{"formula": "monocation [Zr(C3H2O4)(OH)(H2O)4]⁺ in water solution", "case": "distorted pentagonal bipyramidal, singlet, ligand bound by 2 carboxyl O; ligand, in any protonation state: malonate", "xc": "B3LYP-D4/C-PCM with no outer waters", "Zr–O_carboxyl bond distance [Å]": 2.108, "Zr–O distance to the hydroxido ligand [Å]": 1.926, "shortest Zr–O_w bond distance [Å]": 2.271, "longest Zr–water bond distance [Å]": 2.334}